First-principles data

| crystal | case | functional | remark | initial-state O 1s core-level shift (CLS) from the mean O binding energy in the defect-free film [eV] | initial-state chemical shift of the O 1s XPS binding energy from the same atom's defect-free value [eV] |
|---|---|---|---|---|---|
| non-crystalline InGaZnO4 | O atom (bonded to 2 In, 1 Ga and 1 Zn; 3.03 Å from the defect) at an O vacancy (charge +2; the missing O was bonded to 1 Ga and 2 Zn; nearest metals Zn at 2.6 Å, Zn at 2.8 Å, Zn at 2.9 Å, Ga at 2.9 Å and Ga at 3.5 Å) | r2SCAN | not checked against measurements; a learned potential made the glass; without the cell's charged background, about 0.2 eV higher per unit of positive charge; with the core hole its sign may differ | 0.19 | 0.07 |